Formula  Symmetry  Functional  Remark  Result
Rb4Hf2B7N7F12  P3  r2SCAN+rVV10  -  self-trapping energy E_ST for electrons 0.70 eV; electron polaron level below the CBM 2.56 eV
Ag2MgGeO4  Pc  r2SCAN meta-GGA  no self-trapped carrier was found  self-trapping energy E_ST for electrons 0.00 eV
NbSbO5  Cc  r2SCAN+rVV10  -  self-trapping energy E_ST for electrons 0.31 eV; electron polaron level below the CBM 1.01 eV
TaSb3O10  P1  r2SCAN meta-GGA  no self-trapped carrier was found  self-trapping energy E_ST for electrons 0.00 eV
β-silver orthovanadate  -  r2SCAN meta-GGA  no self-trapped carrier was found  self-trapping energy E_ST for electrons 0.00 eV
KBaCeTaO6  F-43m  r2SCAN meta-GGA  -  self-trapping energy E_ST for electrons 0.80 eV; electron polaron level below the CBM 1.43 eV; small electron polaron binding energy on a metal or metalloid site 0.80 eV
lithium tungstate  Fd-3m  r2SCAN meta-GGA  -  self-trapping energy E_ST for electrons 1.03 eV; electron polaron level below the CBM 2.38 eV; depth of the self-trapped electron level on W 2.38 eV
TiGeF6  P1  r2SCAN+rVV10  -  self-trapping energy E_ST for electrons 1.53 eV; electron polaron level below the CBM 3.12 eV
thorium pyrophosphate  Cmcm  r2SCAN meta-GGA  -  self-trapping energy E_ST for electrons 1.22 eV; electron polaron level below the CBM 2.52 eV; depth of the self-trapped electron level on Th 2.52 eV
NaAg3Ge2O6  P63/mcm  r2SCAN meta-GGA  no self-trapped carrier was found  self-trapping energy E_ST for electrons 0.00 eV
cesium tellurate  Pnma  r2SCAN meta-GGA  -  self-trapping energy E_ST for electrons 0.89 eV; electron polaron level below the CBM 2.95 eV
Tl2WO6  P321  r2SCAN meta-GGA  no self-trapped carrier was found  self-trapping energy E_ST for electrons 0.00 eV
CsAs3O6  P-1  r2SCAN+rVV10  -  self-trapping energy E_ST for electrons 1.09 eV; electron polaron level below the CBM 3.19 eV; small electron polaron binding energy on a metal or metalloid site 1.09 eV
CsGaTiGeO6  C2  r2SCAN meta-GGA  -  self-trapping energy E_ST for electrons 0.83 eV; electron polaron level below the CBM 2.21 eV; small electron polaron binding energy on a metal or metalloid site 0.83 eV
NbO(PO4)  P4/n  r2SCAN meta-GGA  -  self-trapping energy E_ST for electrons 0.63 eV; electron polaron level below the CBM 1.47 eV; depth of the self-trapped electron level on Nb 1.47 eV
Ag2CdTiO4  P2/c  r2SCAN meta-GGA  no self-trapped carrier was found  self-trapping energy E_ST for electrons 0.00 eV